First-principles data

Calculations on an As_N-P_N pair in wurtzite gallium nitride (space group P6_3mc) (charge +1, spin 1/2, about C1 symmetry, nucleus: Ga with 3 N at 1.92 to 1.93 Å and 1 As at 2.29 Å, 2.29 Å from the atom with the most spin, the lower in isotropic coupling's size of 2 such) with DD-PBE0 on HSE06 geometries yield an e²qQ/h for ⁶⁹Ga of 19.1 MHz and a local spin population from Voronoi analysis of 0.001 electrons.